Computed values

## C$_4$Hf$_2$ScTa (R$\bar{3}$m)
DFT-r2SCAN results
RMS Fermi velocity v$_F$,rms: 6.13 10⁵ m/s
ω$_p$,a: 3.62 eV
b-axis plasma frequency: 3.62 eV
plasma frequency ω$_p$ along c: 3.24 eV

## Ag$_2$LiSb (I4/mmm)
DFT-r2SCAN results
spin polarization of the current (negative for minority spin): 0.00 %
smallest principal value of the plasma frequency tensor: 3.66 eV
ħω_p (largest principal component): 4.57 eV
resistivity–MFP product: 24.5 10⁻¹⁶ Ω m²
ρλ along the best axis: 18.9 10⁻¹⁶ Ω m²
ρλ along the worst axis: 28.8 10⁻¹⁶ Ω m²

## MgPdSn (112) surface (Pnma)
DFT-r2SCAN results
surface energy γ: 0.91 J/m2

## mercuric iodide (P6$_3$/mmc)
optB86b-vdW results
density ρ: 7.03 g/cc
E$_{hull}$ (compound itself excluded from the hull): 136 meV per atom
expt.: HgI2 (P42/nmc): density 6.4 g/cm³ (300 K)

## Al$_2$As$_3$InSeZn (Pmm2)
DFT-HSE06 results
calculated bandgap energy: 1.72 eV

## NaSi$_2$ (P$\bar{3}$m1)
DFT-r2SCAN results
density ρ: 2.00 g/cc
E$_{hull}$ (compound itself excluded from the hull): 95 meV per atom
cohesion energy: 3.42 eV/atom
density of states at the Fermi level: 0.35 per eV per atom
expt.: NaSi2 (tetragonal): density 1.32 g/cm³

## ORhY$_3$ (Pnma)
DFT-r2SCAN results
magnetic moment per atom: 0.00 μB per atom

## Fe$_5$O$_9$Ti (Cc)
DFT-r2SCAN results
volume: 10.1 A^3/atom

## Ag$_3$Cd$_3$Ga$_{11}$Te$_{20}$ (R3)
r2SCAN+rVV10 results
lattice contribution to the thermal conductivity along a at room temperature (Boltzmann transport, r2SCAN functional): 0.93 W/m-K
b-axis lattice thermal conductivity at room temperature from the Boltzmann transport equation with r2SCAN: 0.93 W/m-K
lattice thermal conductivity along the c axis at room temperature (BTE, r2SCAN): 1.00 W/m-K
Λ at κ$_{cum}$/κ$_L$ = 0.5 (r2SCAN phonon BTE, 300 K): 156.4 nm
isotopically pure average lattice thermal conductivity at room temperature (r2SCAN, BTE): 0.96 W/m-K
relative weight of four-phonon processes in the scattering of heat-conducting phonons at room temperature (r2SCAN Boltzmann transport): 16.4 %

## FeSeS (P21/c)
r2SCAN+rVV10 results
bulk modulus: 144 GPa

## BSe$_3$W (P$\bar{3}$m1)
r2SCAN+rVV10 results
lattice contribution to the thermal conductivity along a at room temperature (Boltzmann transport, r2SCAN functional): 74.38 W/m-K
b-axis lattice thermal conductivity at room temperature from the Boltzmann transport equation with r2SCAN: 74.38 W/m-K
lattice thermal conductivity along the c axis at room temperature (BTE, r2SCAN): 0.76 W/m-K
Λ at κ$_{cum}$/κ$_L$ = 0.5 (r2SCAN phonon BTE, 300 K): 165.3 nm
isotopically pure average lattice thermal conductivity at room temperature (r2SCAN, BTE): 70.98 W/m-K
relative weight of four-phonon processes in the scattering of heat-conducting phonons at room temperature (r2SCAN Boltzmann transport): 3.1 %

## As$_2$Sc$_3$Te (P$\bar{3}$m1)
DFT-PBEsol results
volume: 21.3 A^3/atom

## BeCdGe$_2$P$_4$ (I$\bar{4}$)
DFT-HSE06 results
formation energy from the elements: -0.21 eV/atom

## AlTe$_6$Y$_3$ (I4$_1$/amd)
DFT-r2SCAN results
volume: 35.2 A^3/atom

## AuSi3C4As (P3m1)
DFT-r2SCAN results
calculated bandgap energy: 0.40 eV

## Ge$_2$Se$_6$SnTi (R3)
an optimally tuned hybrid (PBE-based, with a spin-orbit correction) results
calculated optimally tuned hybrid-functional separation between the lowest direct gap and the fundamental gap: 0.16 eV